DFT results

When Hf2TiC3 (I4/mmm) is calculated with PBEsol, the density of states within about 0.2 eV of the Fermi level is 0.139 states/eV per atom.